H adatom on free-standing monolayer SnS (puckered) by HSE06 hybrid DFT (remark: one charge is never the lowest in HSE06 (negative U); such values missed their lab check) → transition level ε(+1/0) measured from the VBM 1.62 eV, transition level ε(+1/0) measured down from the CBM 0.61 eV, ε(+1/0) − E<sub>vac</sub> -3.59 eV, transition level ε(0/-1) measured from the VBM 0.99 eV, transition level ε(0/-1) measured down from the CBM 1.25 eV, ε(0/-1) − E<sub>vac</sub> -4.22 eV
Ge(100)-(2×1), with one H on each dimer atom, etch step (*Ge)2(*GeH)GeH + H2(g) → (*Ge)2GeH2 + *GeH2 (H2 breaking the Ge-Ge dimer bond), 1.28 nm² cell by HSE06-D3(BJ)//r2SCAN+rVV10 (remark: r2SCAN+rVV10 missed its lab check on barriers) → barrier height ΔE‡ above the adsorbed pre-reaction complex 2.07 eV, TS energy relative to isolated reactants 2.03 eV, E<sub>a</sub> (reverse) 2.08 eV
A-type La<sub>2</sub>O<sub>3</sub>, iron–vacancy complex (Fe<sub>La</sub>–V<sub>La</sub>), in the most stable geometry along its diffusion pathway by r2SCAN meta-GGA (remark: a rival form or path lies close; the supercell may bias an open shell's anisotropy; not checked against measurements) → lowest diagonal component of the elastic dipole tensor in its principal axes, for charge state -3 and a Fermi level at the valence band edge (positive if it swells the crystal) -4.6 eV, middle of the three eigenvalues of the elastic dipole P, charge state q = -3, Fermi level pinned at the VBM, P > 0 for expansion 0.1 eV, largest elastic dipole eigenvalue at charge -3, Fermi energy at the valence-band maximum (positive if the lattice expands) 0.2 eV
amorphous SiO2 with 4.1 OH per nm², reaction O-H* + Mo(NtBu)2(NMe2)2 → O-Mo(NtBu)2(NMe2)* + HNMe2 (Mo(NtBu)2(NMe2)2 = bis(tert-butylimido)bis(dimethylamido)molybdenum) at a full inhibitor layer of bis(dimethylamino)dimethylsilane (bound by SiMe2(NMe2)2 + H* → SiC4H12N* + C2H7N; 2.1 per nm²), less one molecule per cell,, 1.45 nm² cell by rev-vdW-DF2//r2SCAN+rVV10 (remark: not checked against measurements; from a constrained structure, not a true saddle; one patch of a glass that a learned potential made; the reference layer relaxed to a lower form; the slab has a lower form) → E<sub>TS</sub> relative to the separated reactants -0.32 eV, barrier height measured from the adsorbed state 0.50 eV
the gas-phase dissociative electron attachment e⁻ + ReO3(NH2) → ReO3 + NH2⁻ by CCSD(T)//ωB97X-D3(BJ) (remark: not checked against measurements; some of this molecule's thresholds have a large triples correction) → thermochemical threshold at 0 K 3.22 eV
gaseous Mg(NH2)(OtBu)⁻, doublet, anion of: amido(tert-butoxo)magnesium by ωB97X-D3(BJ) → charge on the Mg atom from Hirshfeld population analysis (HPA) 0.03 e, Hirshfeld charge on the NH2 ligand -0.46 e, sum of Hirshfeld atomic charges over the tert-butoxido ligand -0.56 e, Hirshfeld spin density on Mg 0.90, Hirshfeld spin population of the amido group 0.06, Hirshfeld spin population on the tert-butoxide ligand 0.04
near-interfacial V_O in an amorphous HfO<sub>2</sub>/Al<sub>2</sub>O<sub>3</sub> bilayer, both layers amorphous, 5.5 Å into the amorphous HfO2 from interface 1, total charge +2, reaction: H in the O vacancy + H on a nearby anion → the vacancy + H2 by HSE06 + transition-state theory with a kT/h prefactor (remark: one path at one site in one model; the reactants have a lower arrangement; not checked against measurements) → order of magnitude, log10(k/s⁻¹), of the forward rate with zero-point vibrational energy correction at 125 °C 10.9, order of magnitude, log10(k/s⁻¹), of the forward rate with zero-point vibrational energy correction at 400 °C 12.0
ionizing electron–CF<sub>3</sub>COOH collision in the gas phase that yields the CF<sub>3</sub>CO cation, a neutral OH fragment and 2 free electrons, parent molecule: trifluoroacetic acid by CCSD(T)//ωB97X-D3(BJ) → thermochemical threshold at 0 K 13.19 eV
aqueous [CuI(H2O)3], distorted tetrahedral, singlet by B3LYP-D4/C-PCM with no outer waters → length of the O–H bond to the most positive H atom 0.970 Å, ZPE correction 186.1 kJ mol⁻¹, coordination number of Cu 4
monoclinic HfO<sub>2</sub>, carbon–fluorine complex (C<sub>O</sub>–F<sub>O</sub>), charge 0, spin 1/2, on the O site with 4 Hf at a mean 2.20 Å and the O site with 3 Hf at a mean 2.08 Å, about C1 symmetry, nucleus: Hf with 6 O at 2.06 to 2.25 Å and 1 C at 2.24 Å, 2.24 Å from the atom with the most spin by r2SCAN on HSE06 geometries (remark: this charge is never the stable one) → Voronoi atomic spin population ρ 0.030 electrons
O at an interstitial site in amorphous Ga-Zn oxide (Ga:Zn = 2:1 at. ratio), site with a peroxide configuration at q = 0, one O bonded to two Ga (1.85, 1.97 Å), the other to Zn (2.03 Å) and Ga (2.13 Å) by HSE06 (relaxed in HSE06) (remark: a learned potential made the glass; not checked against measurements, and a related check on crystals missed; one site in one model) → transition level ε(0/-1) measured down from the CBM 0.80 eV, transition level ε(-1/-2) measured down from the CBM 2.18 eV, transition level ε(0/-2) measured from the VBM 1.41 eV, transition level ε(0/-1) measured from the VBM 2.10 eV, transition level ε(-1/-2) measured from the VBM 0.71 eV
F occupying the oxygen site in amorphous 4:1:1 In-Ga-Zn oxide, O site, original bond lengths 1.82 Å (Ga), 2.11 Å (In), 2.17 Å (In) by HSE06 hybrid DFT (remark: a learned potential made the glass; not checked against measurements; one site in one model) → transition level ε(+1/-1) measured down from the CBM -1.50 eV
polar orthorhombic (Pca21) HfO2 with Y on 6.25% of the cation sites and compensating vacancies on 1.56% of the O sites, with the dopants filling adjacent cation planes in turn, normal to the polar phase's b axis, stress-free, Hf30Y2O63 cell, lowest unconstrained path found for polarization reversal in 32 formula units by HSE06 on r2SCAN+rVV10 geometries (remark: not checked against measurements) → polarisation switching barrier 48.1 meV per formula unit
amorphous In-Ga-Zn-O (In:Ga:Zn = 2:3:1), O atom (bonded to 1 In, 1 Ga and 1 Zn; 2.76 Å from the defect) at an O vacancy holding two H (charge 0; as two H on metals; the missing O was bonded to 1 In and 2 Ga; nearest metals Ga at 1.8 Å, In at 2.1 Å, Ga at 2.5 Å, Zn at 3.3 Å and Ga at 3.4 Å) by r2SCAN meta-GGA (remark: such values missed their lab check; a learned potential made the glass) → ¹⁷O NMR quadrupolar coupling parameter C_Q 5.82 MHz, EFG tensor asymmetry 0.42
the reaction NO* → N* + O* on Al/Sc-terminated Al3Sc(111) by rev-vdW-DF2 → TS N···O distance (bond cleavage) 1.64 Å, ν‡ (magnitude of the imaginary frequency, fixed slab) 313 cm⁻¹, net Bader charge of the adsorbate at the transition state -2.42 e, zero-point energy correction to the forward activation energy -0.05 eV
bixbyite Y<sub>2</sub>O<sub>3</sub>, zinc dopant on an yttrium site, Wyckoff position 24d, coordinated by 6 O at an average distance of 2.28 Å by r2SCAN meta-GGA (remark: this charge state isn't settled) → Q<sub>Bader</sub>(Zn), q = +3 1.41 e
GaAs (F-43m), Sb_As at the (110) APB, with an in-plane translation away from the ideal structure, q = 0 by r2SCAN (VASP) → Bader charge of Sb at the site nearest the fault plane -0.1 e, d<sub>min</sub>(Sb–As) at the site closest to the fault plane 2.603 Å, off-center displacement of Sb at the site closest to the fault plane 0.02 Å, Bader charge of Sb far from the fault -0.4 e, minimum Sb–Ga distance far from the fault plane 2.587 Å, off-site shift Δr(Sb) at a site remote from the fault 0.00 Å
amorphous In-Ga-Zn-O (In:Ga:Zn = 4:2:3), O atom (neighbours Zn at 2.00 Å (which has 4 O), In at 2.09 Å (5 O), In at 2.20 Å (5 O), In at 2.45 Å (6 O); 2.23 Å from the defect) at an O vacancy (charge +2; the missing O was bonded to 2 In, 1 Ga and 1 Zn; nearest metals Zn at 2.0 Å, In at 2.3 Å, In at 2.4 Å, Ga at 2.5 Å and Ga at 2.7 Å) by r2SCAN ΔSCF (remark: not checked against measurements; a learned potential made the glass; without the cell's charged background, about 0.2 eV higher per unit of positive charge) → O 1s binding energy relative to the average for oxygen in the defect-free film 0.14 eV
C (Fd-3m), Al on C's site, net spin 1 μB at charge 0 and 0 μB at charge -1 by r2SCAN meta-GGA (remark: this method missed its lab check) → transition level ε(0/-1) measured from the VBM 0.58 eV, transition level ε(0/-1) measured down from the CBM 3.78 eV
bare TiN(100) against amorphous HfO<sub>2</sub> terminated by 6.7 OH per nm², initial uptake of tetrakis(dimethylamido)hafnium after the inhibitor pyridine (100 Pa; a layer with a one-molecule gap in each cell wherever it stays), P<sub>prec</sub> = 10 Pa by transition-state theory on rev-vdW-DF2//r2SCAN+rVV10 (no better than guessing on published processes) (remark: this method missed its lab check on sticking probabilities; first steps on ideal surfaces, not a film's selectivity; one patch of a glass that a learned potential made; this approach missed its lab check on selectivity; uptake on TiN(100) is rough) → base-10 logarithm of the TiN(100)-to-HfO<sub>2</sub> uptake rate ratio at 150 °C -33.8, base-10 logarithm of the TiN(100)-to-HfO<sub>2</sub> uptake rate ratio at 250 °C -29.6, base-10 logarithm of the TiN(100)-to-HfO<sub>2</sub> uptake rate ratio at 350 °C -26.5
OH-terminated amorphous Ta<sub>2</sub>O<sub>5</sub> (4.7 OH nm⁻²), reaction O-H* + Ru(EtCp)2 → O-Ru(EtCp)* + EtCpH (Ru(EtCp)2 = bis(ethylcyclopentadienyl)ruthenium) at a full inhibitor layer of ethanol (bound by EtOH + OH* → C2H5O* + H2O; 4.7 per nm²), less one molecule per cell,, A = 1.27 nm², P = 10 Pa by transition-state theory on HSE06-D3(BJ)//r2SCAN+rVV10 (remark: not checked against measurements; from a constrained structure, not a true saddle; one patch of a glass that a learned potential made; the slab has a lower form; with estimated vibrations) → log10(net TOF / s⁻¹) at 150 °C, without competing reactions -16.0, log10(net TOF / s⁻¹) at 250 °C, without competing reactions -13.4, log10(net TOF / s⁻¹) at 350 °C, without competing reactions -11.6
rearranged form of amorphous InGaZnO4 with OH, recoil ejection of Ga(OH) from the surface, kick along the outward normal to the group Ga(OH) as a whole, which has 3 Ga-O bonds to the surface and whose Ga lies 2.48 Å below the highest atom, 1.16 nm² cell at 0 K, one trajectory after a recoil of 16.61 eV by r2SCAN molecular dynamics (remark: may be off, as the trajectory didn't conserve energy well; a learned potential made the glass) → magnetisation integrated within the Ga(OH) group's atomic spheres at t = 82.23 fs 0.00 μB, magnetisation integrated within the Ga(OH) group's atomic spheres at t = 100.23 fs 0.00 μB, magnetisation integrated within the Ga(OH) group's atomic spheres at t = 121.23 fs 0.00 μB, magnetisation integrated within the Ga(OH) group's atomic spheres at t = 143.43 fs 0.00 μB, magnetisation integrated within the Ga(OH) group's atomic spheres at t = 172.35 fs 0.00 μB, magnetisation integrated within the Ga(OH) group's atomic spheres at t = 205.35 fs 0.00 μB
bcc Mo(110) / 9 atomic planes of O-terminated monoclinic MoO2(010) / bcc W(110) junction, stack listed bottom to top, 12:3:12 surface unit cells, maximum strain 3.8%, twist between close-packed rows of successive crystals 12° then 12° by DFT (PBEsol) (remark: the same calculation in r2SCAN missed its lab check; an idealized interface; a layer is distorted or partly rebuilt; a lower structure may exist) → work of adhesion per unit area between the lower molybdenum crystal and MoO<sub>2</sub> 3.37 J m-2, work of adhesion between the MoO<sub>2</sub> and the upper W 3.43 J m-2
Co(CO)(NO)* fragmentation step giving Co(CO)* + NO* on a CoSi(100) slab with an Co/Si mixed termination by RPBE//rev-vdW-DF2 (remark: an earlier saddle may be higher) → reaction barrier measured from the adsorbed reactant 0.76 eV